Computed values

NpSn₃ (Pm3̄m) by DFT (PBEsol) → net magnetization 0.0 Bohr magnetons per atom